First-principles data

* silver bismuth tungstate in C2/m: r2SCAN with independent particles and HSE06's gap, at long wavelengths static birefringence Δn (IPA) 0.107, long-wavelength refractive index (IPA) 2.22
* Bi₂MoO₆ in Cmce: r2SCAN meta-GGA formation energy -1.69 eV/atom
* Cu2HgGeTe2S2 in C2: r2SCAN meta-GGA net spin moment 0.00 μB/atom
* LuAG in Ia-3d: r2SCAN0 formation energy -3.63 eV/atom
* aluminum tetraoxycarbide in Cmc2₁: G0W0 with the Bethe-Salpeter equation (from r2SCAN) (remark: estimated for the indirect exciton, with the direct one at 5.84 eV) calculated optical band gap (G0W0-BSE) 5.69 eV
* Ag₂FeSiSe₄ in Pmn2₁: r2SCAN meta-GGA shear modulus 16 GPa, E 43 GPa
* Mg3Ir2P2 in Cmcm, (011) surface: r2SCAN meta-GGA surface energy per unit area 1.26 J m⁻²
* CdNpO₄ in C2/m: r2SCAN meta-GGA B0 143 GPa